| crystal | space group | theory | ground-state direct-exciton binding energy [eV] | index of refraction n at a wavelength of 589 nm accounting for electron-hole attraction |
|---|---|---|---|---|
| HfSrTeO6 | No. 149 | G0W0+BSE | 0.994 | 1.862 |